Calculated properties

Au4 Bi1 Pb1 (F-43m) by PBE+D3(BJ) → electronic density of states near the Fermi level (within about 0.4 eV) 0.323 states/eV per atom
LiAg2Ga (Fm-3m), neutral Li-on-Ga antisite, 32-atom cell by GGA-PBE → electronic density of states near the Fermi level (within about 0.4 eV) 0.265 states/eV per atom
hexagonal rhenium diboride, point defect Ga_B, substituted fraction x = 1/16 by r2SCAN meta-GGA → electronic density of states near the Fermi level (within about 0.4 eV) 0.205 states/eV per atom
Ca3 Nb1 O4 (Pm-3m) by r2SCAN meta-GGA (remark: doubtful) → electronic density of states near the Fermi level (within about 0.4 eV) 0.407 states/eV per atom
Ir1 Nb1 Ta2 (Fm-3m), point defect V_Ta[0], supercell of 32 atoms by GGA-PBEsol → electronic density of states near the Fermi level (within about 0.4 eV) 0.649 states/eV per atom
TaNbC2 (R-3m), B substituting for C, 1 in 14 by r2SCAN meta-GGA → electronic density of states near the Fermi level (within about 0.4 eV) 0.316 states/eV per atom
MnP-type platinum monosilicide, point defect V_Pt[0], supercell of 32 atoms by GGA-PBEsol → electronic density of states near the Fermi level (within about 0.4 eV) 0.255 states/eV per atom
B2 LiHg, point defect Hᵢ[0], supercell of 32 atoms by DFT-LDA → electronic density of states near the Fermi level (within about 0.4 eV) 0.300 states/eV per atom
Al2 I1 La2 (P6₃/mmc) by GGA-PBEsol → electronic density of states near the Fermi level (within about 0.4 eV) 0.486 states/eV per atom
ScOs2 (P63/mmc), Hf substituting for Sc, 1 in 12 by optB86b-vdW → electronic density of states near the Fermi level (within about 0.4 eV) 0.912 states/eV per atom
Hf2Au (I4/mmm), Nb substituting for Hf, 25% Nb by r2SCAN+rVV10 → electronic density of states near the Fermi level (within about 0.4 eV) 0.732 states/eV per atom
B2 CoFe (Pm-3m), point defect Ru_Co, dopant: Ru, 25% by GGA-PBEsol → electronic density of states near the Fermi level (within about 0.4 eV) 0.754 states/eV per atom, spin polarisation near the Fermi level -32.33 %, total magnetic moment per cell 17.51 Bohr magnetons, largest local magnetic moment (spin contribution) 2.828 Bohr magnetons
La1 Zn2 (Fd-3m), point defect Al_Zn, dopant: Al, 6.25% by BLYP → electronic density of states near the Fermi level (within about 0.4 eV) 0.729 states/eV per atom
silver aluminium telluride (R-3m), point defect Sb_Te, substituted fraction x = 1/14 by GGA-PBEsol → electronic density of states near the Fermi level (within about 0.4 eV) 0.377 states/eV per atom
Hf1 N3 Ti1 Zr1 (P3m1) by GGA-PBE → electronic density of states near the Fermi level (within about 0.4 eV) 0.342 states/eV per atom
ordered Ga₀.₅Al₁.₅NAs (R3m), point defect As_Al[0] (site 3 of 3), supercell of 32 atoms by GGA-PBEsol (remark: doubtful) → electronic density of states near the Fermi level (within about 0.4 eV) 0.193 states/eV per atom